Simulation summary

| Compound | Symmetry | Theory | Lattice parameter a [Å] | Unit-cell parameter b [Å] | Lattice parameter c [Å] |
|---|---|---|---|---|---|
| Fe₅Au₄Ag | Imma | PBE | 3.928 | 3.944 | 39.05 |